Compound  Symmetry  System  Method  Remark  Result  measured
rhombohedral BiGa3Te6  R3m  -  r2SCAN+rVV10  -  cell volume per atom 29 Å3/atom  -
tetragonal SrRh2Sn2  I4/mmm  -  rev-vdW-DF2  without LO-TO splitting  top zone-centre optical mode 210 1/cm  -
CsI  P63/mmc  -  r2SCAN  -  E − E(CsCl-type) 65.08 meV/atom  -
tetragonal Sb4Si3GeS4  I-42m  -  HSE06  -  computed band gap 0.0 eV  -
PtRhCu2  Fm-3m  -  r2SCAN  -  cell volume per atom 13 Å3/atom  -
Lu3YO  Pm-3m  at 0.5 GPa  HSE06  -  cell volume per atom 23 Å3/atom  -
ZnGa2Se3S  Cm  -  SCAN+rVV10  doubtful: it includes the strain energy of another functional's geometry  alloy formation enthalpy from the I-42m parent compounds ZnGa2Se4 and ZnGa2S4 5.361 meV/atom  -
rhombohedral SrPtCuZn  R3m  uniaxial strain ε = +1.6% along [1-100]  PET-OMat-S (machine-learned potential)  -  lowest optical phonon frequency at Γ (imaginary shown as negative) 64.30 1/cm  -
trigonal HgCd5Se2Te4  P3m1  -  PBEsol  doubtful  κL,c(300 K) 1.498 W/m-K  -
orthorhombic CaPb4S5  Immm  -  PBEsol  -  isotropic aggregate VS 2.198 km s⁻¹; elastic-constant Debye temperature TD 248.5 K  -
tetragonal BaCu2S2  I41/amd  -  r2SCAN+D3(BJ)  -  computed smallest direct gap 1.779 eV  BaCu2S2 (α, Pnma): band gap = 2.3 eV
monoclinic Ca2Mg2Ag3AuZn2  C2  -  PBEsol  -  cell volume per atom 21 Å3/atom  -